r²SCAN gives Hf2ZrMoSi2 [Fmm2] an E_form of -0.6 eV atom⁻¹.
r2SCAN+rVV10+SOC predicts that Zr3Au2Cd [P4/mmm] has a volume per atom of 20 Å³/atom.